Simulation summary

Calculations on C1 Ge3 in P3m1 (+1.6% (0001) biaxial strain) with r2SCAN yield an electronic DOS in a window of about ±0.2 eV centered on the Fermi energy of 0.115 states/eV per atom, an energy relative to the unstrained structure of 5.812 meV/atom and an average in-plane stress (tensile positive) of 3.343 GPa.

Calculations on Cd2 H6 Hg1 in Immm with PBEsol yield an electronic DOS in a window of about ±0.2 eV centered on the Fermi energy of 0.168 states/eV per atom.

With LDA, we obtain for Ag2 Pd1 Sn1 in Fm-3m an electronic DOS in a window of about ±0.2 eV centered on the Fermi energy of 0.350 states/eV per atom and an average Fermi velocity of 9.207 10⁵ m/s.

With PBEsol, we obtain for C2 Si1 Ta1 in P3m1 (+1.5% (0001) biaxial strain) an electronic DOS in a window of about ±0.2 eV centered on the Fermi energy of 0.199 states/eV per atom.

Calculations on Ta in Im-3m with r2SCAN yield an electronic DOS in a window of about ±0.2 eV centered on the Fermi energy of 1.262 states/eV per atom and an average Fermi velocity of 6.204 10⁵ m/s.

With PBE, we obtain for RuCoNiSi6 in P3m1 (+2% uniaxial strain along [11-20], other dimensions held) an electronic DOS in a window of about ±0.2 eV centered on the Fermi energy of 0.380 states/eV per atom, an energy relative to the unstrained structure of 3.769 meV/atom and a uniaxial stress σ (positive in tension) of 4.541 GPa.

Calculations on C1 Cr1 Nb1 Si1 in R3m (-1.6% (0001) biaxial strain) with PBEsol yield an electronic DOS in a window of about ±0.2 eV centered on the Fermi energy of 0.929 states/eV per atom, an average Fermi velocity of 2.663 10⁵ m/s, a spin polarisation in the vicinity of the Fermi level of -7.63 %, a largest atomic spin magnetic moment of 0.180 Bohr magnetons, an energy relative to the unstrained structure of 5.943 meV/atom and an average in-plane stress (tensile positive) of -4.878 GPa.

With r2SCAN, we obtain for hexagonal vanadium diboride (-1% (0001) biaxial strain) an electronic DOS in a window of about ±0.2 eV centered on the Fermi energy of 0.380 states/eV per atom, an average Fermi velocity of 5.146 10⁵ m/s, an energy relative to the unstrained structure of 3.943 meV/atom and an average in-plane stress (tensile positive) of -8.139 GPa.